Simulation summary

We ran HSE06 on rhombohedral SnB2VO6 [R-3] and found that its largest on-site spin moment is 1.012 Bohr magnetons.
When α-O [C2/m] (C2/c starting geometry) is calculated with HSE06+D3(BJ), the largest on-site spin moment is 0.830 Bohr magnetons and the energy relative to the C2/m phase is -0.47 meV atom⁻¹.
When rhombohedral Fe3CaO4 [R-3c] is calculated with r2SCAN, the largest on-site spin moment is 3.610 Bohr magnetons.
We ran LDA+U on orthorhombic VGeO4 [Pmmn] and found that its largest on-site spin moment is 1.020 Bohr magnetons.